{"formula": "Si4 Ta1 V1", "sg": "P4/nmm, no. 129", "case": "superlattice period 2 + 2", "xc": "WC", "computed energy gap [eV]": 0.00}